r2SCAN on r2SCAN+rVV10 geometries predicts that a C atom (bonded to H, 2 C and Hf; one of 5 alike) of intact adsorbed HfCp(NMe2)3 on clean hexagonal La2O3(0001) (coverage 0.83 per nm²) has a ground-state Bader charge of C of -0.15 e and a range (max − min) of C 1s shifts over like atoms in the initial-state approximation of 0.12 eV.
r2SCAN meta-GGA predicts that a sulfur-on-carbon substitution paired with hydrogen in an interstitial position in 4H-SiC [P6_3mc] (4H polytype, charge +1, on the C site with 4 Si at 1.89 Å, atom: C with 4 Si at 1.85 to 1.90 Å, 3.1 Å from the defect) has a ground-state Bader charge of C of -2.72 e and a change in C Bader charge relative to the perfect crystal of 0.01 e.
r2SCAN on r2SCAN+rVV10 geometries predicts that a C atom (in a molecule with no bond to the surface; bonded to 2 H, O and C) of intact adsorbed EtOH on amorphous Si3N4 with 4.3 NH2 and 4.3 NH per nm² (coverage 0.86 per nm²) (remark: one small patch, and a learned potential made the glass; the surface is metastable, as it has a lower form) has a ground-state Bader charge of C of 0.56 e, a Bader charge of C with the core hole (hole charge included) of -0.56 e and a core-hole-induced increase in the adsorbate's Bader electron count (overestimates CT) of 0.08.
r2SCAN on r2SCAN+rVV10 geometries predicts that a C atom (in C3H5O2; bonded to 2 H and 2 C) of reacted EtCOOH (split into C3H5O2 (on Zr) and H (on O)) on bare monoclinic ZrO2(-111) (coverage 0.75 per nm²) (remark: other products may be lower) has a ground-state Bader charge of C of 0.06 e, a Bader charge of C with the core hole (hole charge included) of -1.07 e and a core-hole-induced increase in the adsorbate's Bader electron count (overestimates CT) of 0.15.
r2SCAN on r2SCAN+rVV10 geometries gives a C atom (in C6H18N3Zr; bonded to 3 H and N; one of 6 alike) of the adsorbed product of the step O-H* + Zr(NMe2)4 → O-Zr(NMe2)3* + HNMe2 on Ge(100)(2×1) with 0.5 ML OH and 0.5 ML H paired on each dimer, with OH confined to one side of the row (coverage 0.78 per nm²) (remark: the product may have lower forms) a ground-state Bader charge of C of 0.35 e, a Bader charge of C with the core hole (hole charge included) of -0.76 e, a core-hole-induced increase in the adsorbate's Bader electron count (overestimates CT) of 0.12 and a range (max − min) of C 1s shifts over like atoms in the initial-state approximation of 0.40 eV.
r2SCAN on r2SCAN+rVV10 geometries predicts that a C atom (bonded to 2 H, N and C; C-N 1.51 Å, C-C 1.52 Å) of intact adsorbed Hf(NEtMe)4 on clean (10-10)-oriented AlN surface (coverage 0.59 per nm²) (remark: partly dissociated, with a bond stretched by over 18%; at best metastable, as a reacted form is lower) has a ground-state Bader charge of C of 0.30 e, a Bader charge of C with the core hole (hole charge included) of -0.79 e and a core-hole-induced increase in the adsorbate's Bader electron count (overestimates CT) of 0.17.
r2SCAN on r2SCAN+rVV10 geometries predicts that a C atom (in C7H9O3Ru; bonded to 3 C and Ru) of the adsorbed product of the step O-Ru(EtCp)* + O3 → O-Ru(EtCpO3)* (earlier: Ru(EtCp)(dmpd) binds at O-H and loses dmpd as Hdmpd; dmpd = 2,4-dimethylpentadienyl) on low-cristobalite SiO2 (101) facet terminated by single silanols at 4.9/nm² (coverage 0.61 per nm²) (remark: the product may have lower forms) has a ground-state Bader charge of C of -0.06 e, a Bader charge of C with the core hole (hole charge included) of -1.06 e and a core-hole-induced increase in the adsorbate's Bader electron count (overestimates CT) of 0.21.
r2SCAN on r2SCAN+rVV10 geometries predicts that a C atom (in C12H9Co2O6; bonded to 3 H and C; one of 3 alike) of reacted dicobalt hexacarbonyl tert-butylacetylene (split into C12H9Co2O6 (on Pt) and H (on Pt)) on adsorbate-free Pt (111) facet (coverage 0.94 per nm²) (remark: other products may be lower) has a ground-state Bader charge of C of -0.03 e and a range (max − min) of C 1s shifts over like atoms in the initial-state approximation of 0.17 eV.